At the DFT-HSE06 level, the Au_Si-Mn_i associate in c-Si (charge +1, spin 3/2, about C3v symmetry, nucleus: Si with 4 Si at 2.33 to 2.36 Å, 6.01 Å from the atom with the most spin, mean of 3 alike) (remark: may be spin-contaminated; sensitive to the k-mesh; the isotropic part lacks core polarization) shows a smallest-magnitude principal value of the ²⁹Si hyperfine tensor of 2.27 MHz, a ²⁹Si principal hyperfine coupling constant (intermediate in magnitude) of 2.55 MHz and a ²⁹Si principal hyperfine coupling constant of largest magnitude of 5.66 MHz.